Task: estimate the optPBE-vdW result for a (0001)-oriented surface of CmCl$_3$ in P6$_3$/m (8.2 Å thick film).
Answer: ionization energy 6.80 eV

Task: estimate the r²SCAN result for a (11-20)-oriented surface of LaOH in R-3m (6.0 Å thick film).
Answer: ionization energy 3.94 eV

Q: What does r²SCAN give for a (010)-oriented surface of In$_4$GaAs$_4$Sb in Cm (6.5 Å thick film)?
A: The ionization energy is 5.08 eV.

Q: What does r²SCAN give for a (010)-oriented surface of Ca$_2$ZrSnS$_6$ (calcium zirconium tin sulfide) in P2$_1$/c (3.5 Å thick film)?
A: The ionization energy is 5.59 eV.

Task: estimate the r²SCAN result for an isolated sheet of zirconium trisulfide (ZrS$_3$).
Answer: ionization energy 6.31 eV

Q: What does HISS give for a (11-20)-oriented surface of InAl$_3$BAs$_5$ in R3m (5.9 Å thick film)?
A: The ionization energy is 5.22 eV.

Task: estimate the PBE0@PBE result for an isolated sheet of 1T-hafnium disulphide (1-layer slab).
Answer: ionization energy 7.29 eV

Task: estimate the HSE06 result for a (001)-oriented surface of potassium nitrite (KNO$_2$) in P2$_1$/c (6.7 Å thick film).
Answer: ionization energy 6.23 eV

Task: estimate the rVV10 result for an isolated sheet of Pb$_2$GeBr$_6$ in P-31m (4L).
Answer: ionization energy 6.69 eV

Task: estimate the r2SCAN+D3(BJ)-ATM+SOC result for a (010)-oriented surface of Lu$_2$S$_2$Te in Immm (13.1 Å thick film).
Answer: ionization energy 5.60 eV

Q: What does HSE06 give for a (100)-oriented surface of CsRbPdSe$_2$ (cesium rubidium palladium selenide) in Imm2 (11.5 Å thick film)?
A: The ionization energy is 2.69 eV.

Task: estimate the MS-PBEl result for the (101) surface of LaOBr in P4/nmm (14.3 Å film).
Answer: ionization energy 4.35 eV